Computed values

[SCAN] ordered Ge0.5Si0.5C (space group #160), biaxially strained by +2.4% in the (0001) plane, cell otherwise fixed: mean electron mass = 0.33 m_e
[GGA-PBEsol] ordered Sc0.5Ga0.5N (space group #156), (0001) biaxial strain, ε = +1%: mean electron mass = 0.21 m_e
[GGA-PBEsol] spinel magnesium indium sulfide: mean electron mass = 0.38 m_e
[GGA-PBEsol] K4Li4Te3S (space group I4mm): mean electron mass = 0.27 m_e
[GGA-PBEsol] CaMg2Sb2 (space group #164), (0001) biaxial strain, ε = -1%: mean electron mass = 0.30 m_e
[LDA] LiBGeS4 (space group #82): mean electron mass = 0.75 m_e
[GLLB-SC] pyrite iron disulfide (space group #205), at p = 10 GPa: mean electron mass = 0.40 m_e
[GGA-PBE] NaScSe2 (space group #166): mean electron mass = 0.69 m_e
[GGA-PBEsol] Nb4Fe3RuSb4 (space group #215): mean electron mass = 0.30 m_e
[r²SCAN] chalcopyrite-type LiPN2, at p = 5 GPa: mean electron mass = 0.43 m_e
[GGA-PBE] AlBP2 (space group #160): mean electron mass = 0.34 m_e
[GGA-PBEsol] GaAlN2 (space group P3m1), +2.4% biaxial strain in the (0001) plane, other dimensions held: mean electron mass = 0.21 m_e
[mBJ] wurtzite ZnSe (space group P63mc): mean electron mass = 0.20 m_e; vs experimental value: ZnSe (F-43m): electron mass 0.16 m_e (298 K, density-of-states)
[LDA] 1T-tin disulfide, biaxially strained by +2% in the (0001) plane, cell otherwise fixed: mean electron mass = 0.38 m_e
[r²SCAN] Li3As (lithium arsenide) (space group #194), in the unit cell of Li3P: mean electron mass = 0.28 m_e
[LDA] quartz (silica) (space group #152), (0001) biaxial strain, ε = +2%: mean electron mass = 0.62 m_e; vs experimental value: SiO2 (amorphous): electron mass 0.5 m_e (film, tunnelling effective mass, thermally grown thin oxide, Fowler-Nordheim tunnelling)
[WC] cristobalite-like boron phosphate: mean electron mass = 0.86 m_e
[GGA-PBEsol] MgHg2S3 (space group #119): mean electron mass = 0.08 m_e
[GGA-PBE] ordered Mg0.5Zn0.5O (space group #123), shear strain of +1.5% between the [001] and [100] directions: mean electron mass = 0.24 m_e
[GLLB-SC] K2PdC2 (space group P-3m1), +1.5% uniaxial strain along [0001]: mean electron mass = 0.49 m_e
[WC] ordered In0.5Al0.5N (space group #160): mean electron mass = 0.13 m_e
[r²SCAN] AlBN2 (space group #115), shear strain of +3% between the [001] and [100] directions: mean electron mass = 0.42 m_e
[GGA-PBEsol] Rb3TaO8 (space group #121): mean electron mass = 1.32 m_e
[GGA-PBE] SrAlGeH (space group #156), (0001) biaxial strain, ε = -1%: mean electron mass = 0.23 m_e